DFT results

| Formula | Space group | Case | experimental value | Functional | Remark | Result |
|---|---|---|---|---|---|---|
| HfO2 | Pca21 | (100) surface, 5.3 Å film | HfO2 (phase not stated): electron affinity = 2.7 eV | DFT (PBE) | - | electron affinity 3.06 eV |
| Sb2Te3 (antimony(III) telluride) | R-3m | freestanding sheet, layer count 3 | - | LAK | - | ionization potential 4.34 eV |
| NiSi4Ti (11-20) surface | R-3m | slab thickness = 5.5 Å | - | DFT (PBE) | - | surface energy 1.47 J/m² |
| LaLuTe6 | - | neutral Te vacancy (next to 2 Lu and 4 Te) in a sheet, 32 atoms/cell | - | PBE+D3 | doubtful | density of states within about 0.4 eV of the Fermi level 0.270 states/eV per atom |
| TiNbSi4 | Amm2 | - | - | DFT (PBEsol) | - | formation energy -0.59 eV per atom |
| pyrite-type platinum diantimonide | Pa-3 | Ga substitutional on Sb, substitution level 1/32 | - | r2SCAN meta-GGA | - | lattice constant a 6.495 Å; mean distance from the doped site to its 4 nearest neighbours 2.673 Å; change in volume per atom -0.435 % |
| Ga2AlAsSb2 | P3m1 | (11-20) surface, 6.4 Å film | - | SevenNet-l3i5 (machine-learned potential) | - | surface energy 0.45 J/m² |
| In2AlGa5As8 | Cm | - | - | DFT (PBEsol) | - | formation energy -0.28 eV per atom |